First-principles data

## gas-phase reaction SiH2(NHtBu)2 → Si(NHtBu)2 + H2
transition-state theory on CCSD(T)//PBE0-D3(BJ) results
remark: not checked against measurements
log10 k∞ (s⁻¹) at 200 °C: -19.5
log10 k∞ (s⁻¹) at 300 °C: -13.7
log10 k∞ (s⁻¹) at 400 °C: -9.7

## adsorbed P atom on Al$_3$Ta(110) with Al termination, P areal density 1.4 nm⁻², minimum-energy site
rev-vdW-DF2 results
vibrational wavenumber of P in the frozen host (lowest of its three modes): 159 cm⁻¹
P vibrational frequency (second highest of three modes, frozen lattice): 264 cm⁻¹
vibrational wavenumber of P in the frozen host (highest of its three modes): 325 cm⁻¹

## a-InGaZnO$_4$ at a low density of 4.75 g/cm³, Zn atom (bonded to 4 O at 1.89 to 2.21 Å), pristine, quenched model 1
r2SCAN with semicore states results
remark: such values missed their lab check; a learned potential made the glass; the sign means little, as η is near 1
⁶⁷Zn quadrupole coupling constant (C_Q): 28.8 MHz

## α-cristobalite SiO2(101) with 4.9 single silanols per nm², band of the Si-O stretch of OH bonded to Ru and Si (mixed with the motion of the slab's own bonds; bend of CH bonded to two C and Ru; one mode per cell) at the reacting site after the step O-H* + Ru(EtCp)(dmpd) → O-Ru(EtCp)* + Hdmpd (dmpd = 2,4-dimethylpentadienyl), 1.6 nm² cell
r2SCAN+rVV10 results
remark: not checked against measurements; the product may have lower forms
integrated IR absorption intensity per cell, polarised along the surface normal: 27 km/mol